First-principles data

DFT (r2SCAN) gives the (11-20) surface of Ca4Ag2InGa (space group R-3m) (10.4 Å film) a density of states within about 0.2 eV of the Fermi energy of 0.679 states/eV per atom. r2SCAN+SOC gives the (10-11) Ru4Ir surface (space group R-3m) (film 9.2 angstroms in thickness) a density of states within about 0.2 eV of the Fermi energy of 1.233 states/eV per atom. hybrid DFT (HSE06) gives the (11-20) Mg3Y4Bi surface (space group R-3m) (film 10.6 angstroms in thickness) a density of states within about 0.2 eV of the Fermi energy of 0.680 states/eV per atom. rev-vdW-DF2 predicts that the (001) Ta3Nb8 surface (space group C2/m) (film 12.4 angstroms in thickness) has a density of states within about 0.2 eV of the Fermi energy of 1.301 states/eV per atom. SOGGA gives the (100) surface of ZrPd3 (space group I4/mmm) (4.0 Å film) a density of states within about 0.2 eV of the Fermi energy of 0.749 states/eV per atom. DFT (r2SCAN) gives the (110) surface of Mg2ZrRh (space group P4mm) (4.6 Å film) a density of states within about 0.2 eV of the Fermi energy of 0.743 states/eV per atom. DFT (r2SCAN) predicts that the (11-20) IrNiSi4 surface (space group R-3m) (film 3.9 angstroms in thickness) has a density of states within about 0.2 eV of the Fermi energy of 0.409 states/eV per atom. HISS gives YCuP (space group P-6m2) a density of states within about 0.2 eV of the Fermi energy of 0.351 states/eV per atom and an average electron speed at the Fermi level of 5.560 10⁵ m/s. hybrid DFT (HSE06) predicts that the (110) surface of SrTl (space group Pm-3m) (8.5 Å film) has a density of states within about 0.2 eV of the Fermi energy of 0.749 states/eV per atom. DFT (r2SCAN) predicts that the (010) surface of La2WMoC3 (space group Cm) (3.4 Å film) has a density of states within about 0.2 eV of the Fermi energy of 0.645 states/eV per atom. DFT (PBEsol) gives the (101) MgYSc4 surface (space group P4/mmm) (film 9.6 angstroms in thickness) a density of states within about 0.2 eV of the Fermi energy of 1.804 states/eV per atom. DFT (r2SCAN) gives the (100) surface of BaAl2Sn2 (space group I4/mmm) (4.7 Å film) (remark: doubtful) a density of states within about 0.2 eV of the Fermi energy of 0.355 states/eV per atom. BEEF-vdW predicts that a (100) film of WAgCu (about 11 Å thick, with Ni for the outermost Ag) has a density of states within about 0.2 eV of the Fermi energy of 0.655 states/eV per atom. r2SCAN+SOC predicts that TiTa (space group P4/nmm) has a density of states within about 0.2 eV of the Fermi energy of 1.722 states/eV per atom and an average electron speed at the Fermi level of 3.341 10⁵ m/s. hybrid DFT (HSE06) gives the (111) Cu2P surface (space group Fm-3m) (film 9.4 angstroms in thickness) a density of states within about 0.2 eV of the Fermi energy of 0.407 states/eV per atom. r2SCAN+SOC gives Ir2ZnAl (space group Fm-3m) a density of states within about 0.2 eV of the Fermi energy of 0.255 states/eV per atom and an average electron speed at the Fermi level of 9.011 10⁵ m/s. r2SCAN-L predicts that Heusler ScPd2Al has a density of states within about 0.2 eV of the Fermi energy of 0.487 states/eV per atom and an average electron speed at the Fermi level of 6.257 10⁵ m/s. r2SCAN+rVV10 gives the (100) HfCo4Ge6 surface (space group I-42m) (film 9.2 angstroms in thickness) a density of states within about 0.2 eV of the Fermi energy of 0.610 states/eV per atom. DFT (PBEsol) predicts that the (10-10) Ir7Rh2 surface (space group P-31m) (film 8.1 angstroms in thickness) (remark: doubtful) has a density of states within about 0.2 eV of the Fermi energy of 1.223 states/eV per atom. DFT (r2SCAN) predicts that the (001) Sr3Au2Ge2 surface (space group C2/m) (film 21.7 angstroms in thickness) has a density of states within about 0.2 eV of the Fermi energy of 0.688 states/eV per atom. HISS gives the (100) surface of YNbSn (space group P4/nmm) (4.2 Å film) (remark: doubtful) a density of states within about 0.2 eV of the Fermi energy of 0.925 states/eV per atom. HSE12s predicts that the (010) NiPS surface (space group P2_1/c) (film 8.2 angstroms in thickness) has a density of states within about 0.2 eV of the Fermi energy of 0.174 states/eV per atom. DFT (PBEsol) predicts that the (100) BaCo2Ga5 surface (space group Immm) (film 4.0 angstroms in thickness) has a density of states within about 0.2 eV of the Fermi energy of 0.609 states/eV per atom. DFT (r2SCAN) gives the (110) Ti4AgZn surface (space group P4/mmm) (film 4.2 angstroms in thickness) a density of states within about 0.2 eV of the Fermi energy of 1.361 states/eV per atom.